First-principles data

(100)-oriented ordered GaAs$_{0.8}$Sb$_{0.2}$ surface (I$\bar{4}$), d$_{slab}$ = 13.6 Å | r2SCAN | ionization potential 4.83 eV
K4HClBr2 (P2/m), neutral Br vacancy (site 2 of 2), 32-atom cell, from the pure elements | AM05 (remark: doubtful: it includes the strain energy of another functional's geometry) | formation energy 4.83 eV